DFT results

With rev-vdW-DF2//r²SCAN+rVV10, we obtain for the reaction N-H* + MoO2Cl2 → N-MoOCl2(OH)* on Si(100)-(2×1), with one NH2 and one H on each dimer, and every NH2 on the same side of the row (1.18 nm² cell) (remark: r2SCAN+rVV10 missed its lab check on barriers; a spin crossing wasn't calculated; other bonds change too; the saddle may be that of another motion) an activation energy from the adsorbed state of 0.49 eV, a transition-state level, with the zero of energy at the separated reactants of -0.60 eV and a maximum activation energy from any minimum along the reaction path of 1.38 eV.
Calculations on the reaction MoCl5 → MoCl4* + Cl* on Cu (100), bare (1.01 nm² cell) with r²SCAN+rVV10 (remark: this method missed its lab check on barriers; the saddle may be that of another motion) yield an activation energy from the adsorbed state of 0.25 eV and a transition-state level, with the zero of energy at the separated reactants of -4.20 eV.